Calculated properties

formula, space group, case, method, remark, result
gaseous BMe2(NC4H8), -, name: dimethyl(pyrrolidino)borane, binary-encounter-Bethe (BEB) theory on Hartree-Fock orbitals with an ωB97M-V threshold, not checked against measurements, electron energy at the peak of the ionization cross section 76 eV
amorphous In-Ga-Zn oxide (In:Ga:Zn = 3:1:1), -, "O atom (of a hydroxyl; neighbours In at 2.13 Å (which has 5 O), In at 2.16 Å (5 O); H at 0.983 Å; 0.98 Å from the defect) at interstitial H (charge -1; as a hydroxyl; nearest metals In at 2.4 Å, In at 2.7 Å, In at 2.7 Å, In at 3.0 Å and Ga at 3.2 Å)", HSE06 on r2SCAN geometries, "such values missed their lab check; a learned potential made the glass; the structure isn't a minimum in HSE06; it may ionize in a larger cell; metals trap two of the electrons, and in HSE06 such forms are almost never as stable as charge +1", quadrupole coupling C_Q of ¹⁷O -5.18 MHz; field-gradient asymmetry η 0.64
splitting of surface-bound SiH3Cl into adsorbed SiH2Cl and one hydrogen adatom on the silicon-terminated (110) face of Mo3Si precovered with 7.4 bromine atoms per square nanometer, -, slab area 1.35 × 10⁻¹⁴ cm² per cell, RPBE//rev-vdW-DF2, "the layer rearranges into a higher form than its reference, and a lower one may exist; it binds differently on the clean surface", "energy of the transition state less that on the clean surface, both relative to the gas 2.69 eV"
Ga3AlP4, P-43m, "Mo_{i}, ordered alloy", DD-RSH-CAM, a lower state may be missing; a further charge may be stable; this method missed its lab check, lowest stable charge 0.00 e